First-principles data

When ZrMoSn2S4Se4 in #156 is calculated with rev-vdW-DF2, the density of states N(E) averaged over approximately E_F ± 0.4 eV is 0.401 states/eV per atom.
When PbSi2N4 in Pm is calculated with DFT-PBEsol, the electron effective mass is 0.33 m_e.
When ZnCd2F2Br4 in #71 is calculated with PBEsol+U, the configurational energy (I4/mmm ordering taken as zero) is -53.02 meV atom⁻¹.
We ran DFT-PBE on Li2PbHfSe4 in Pmm2 and found that its formation energy from the elements is -1.05 eV atom⁻¹.